Calculated properties

a-WO₃ (4.1 OH/nm², model of W native oxide) vs. a-SiO₂ (4.1 OH/nm²), initial uptake of MoOF4 with no inhibitor, p_precursor = 10 Pa by transition-state theory on optB88-vdW//r2SCAN+rVV10 (no better than guessing on published processes) (remark: r2SCAN+rVV10 missed its lab check on sticking probabilities; first steps on ideal surfaces, not a film's selectivity; one patch of a glass that a learned potential made; the slab has a lower form; this approach missed its lab check on selectivity; uptake on oxidised W may be too high) → log₁₀(r(oxidised W)/r(SiO₂)), T = 250 °C -0.1, log₁₀(r(oxidised W)/r(SiO₂)), T = 400 °C 0.3, log₁₀(r(oxidised W)/r(SiO₂)), T = 550 °C 0.6